Simulation summary

We ran HSE06, as a correction to r2SCAN+rVV10 on a (100)-oriented surface of ordered Ga0.25Al0.75P (P21/c, No. 14) (against: water) and found that its ionization energy (HSE06) is 5.97 eV and its electron affinity (EA) from the HSE06 hybrid functional is 3.38 eV.